First-principles data

monoclinic hafnia (space group P21/c), Ba_Hf-Li_i associate, charge 0, spin 1/2, about C1 symmetry, nucleus: Hf with 7 O at 2.00 to 2.35 Å, 2.13 Å from the atom with the most spin; DD-PBE0 on HSE06 geometries (remark: this charge is never the stable one; the isotropic part lacks core polarization); isotropic hyperfine coupling constant of ¹⁷⁷Hf -12.7 MHz; axial part (A∥ − A_iso)/2 of the ¹⁷⁷Hf hyperfine tensor 0.58 MHz